First-principles data

Crystal & Case & Theory & Remark & net Bader charge of the reacting Ru atom at the TS [e] & net Bader charge of the reacting C atom at the TS [e] & net Bader charge of the reacting H atom at the TS [e] \\
\hline
clean (0001) surface of ruthenium & reaction Hf(OtBu)4 → C16H35HfO4* + H* (by C-H scission; Hf(OtBu)4 = tetrakis(tert-butoxo)hafnium) at a full inhibitor layer of acetylacetone (enol) (bound by Hacac → C5H7O2* + ½ H2; 2.5 per nm²), A = 1.57 nm² per cell & r2SCAN+rVV10 & the inhibitors move aside, over an unknown barrier & 0.12 & -0.16 & -0.04 \\